Computed values

Compound; Symmetry; Functional; Remark; Electron effective mass [m_e]
MgCdO2; I-42d; r2SCAN+D3(BJ)-ATM; -; 0.27
Sr2AsBr; R-3m; TPSS; doubtful; 0.24
pseudocubic P4Si3; P-43m; MGGAC; -; 0.41
PbHg2MgTe4 (lead mercury magnesium telluride); I-4; DFT (PBEsol); -; 0.30
CsI6InTlY; R3; r2SCAN+SOC; doubtful; 1.65
AlAs3In3Sb; Amm2; DFT (r2SCAN); doubtful: the gap is so narrow that the bands may be inverted; 0.03
Al2GaAs3 (aluminum gallium arsenide); R3; DFT (PBEsol); -; 0.10
AsFr4PZn; R3m; DFT (r2SCAN); -; 0.23
Sr5MgS6 (strontium magnesium sulfide); C2/m; DFT (PBEsol); doubtful; 0.42
Br6CaRbSb; P312; HLE17; -; 2.03
LuCuO2 (lutetium copper oxide); P6_3/mmc; DFT (r2SCAN); -; 0.68
O8SiSn3; C2; DFT (PBEsol); -; 0.60
Cs2Sn2O3 (cesium tin oxide); R-3m; r2SCAN+rVV10; -; 0.30
MgGa2SnN4 (magnesium gallium tin nitride); I-42m; DFT (r2SCAN); -; 0.16
AuSeSrTe2Y; Cmcm; DFT (PBEsol); doubtful; 0.55
Cd3MgSe2Te2; Cmm2; DFT (PBEsol); -; 0.09
potassium hexachlorostannate; P-3m1; DFT (LDA); doubtful: it relaxed to a cell whose proportions differ from the given one's by over 8%; 0.46
MgAl2TiO6; R-3; DFT (r2SCAN); doubtful; 3.95
Pb3S3SeSn; R3m; mBJ; doubtful; 0.20
Ag2BInS4; I-4; DFT (PBEsol); -; 0.17
LiBa2CuP2 (lithium barium copper phosphide); P-6m2; MVS; -; 0.55
MgAl2Se4 (magnesium aluminum selenide); P-42m; DFT (LDA); -; 0.23
LiZrIrSi (lithium zirconium iridium silicide); F-43m; hybrid DFT (HSE06); -; 0.44
aluminum vanadate; Cmcm; GAM; doubtful; 2.50